Computed values

BaFe2TiO6 in Cm, no. 8
functional: r2SCAN+U
theoretical density: 5.47 g cm⁻³
energy relative to competing phases: 34 meV/atom